Compound; Symmetry; Case; Theory; Electronic density of states near the Fermi level (within about 0.2 eV) [states/eV per atom]
hexagonal close-packed Zr; -; (101̄0) surface, 8.3 Å film; RPBE; 1.678
WMoGeSi₃; Amm2, orthorhombic; (010) surface, 6.9 Å film; DFT (PBEsol); 0.669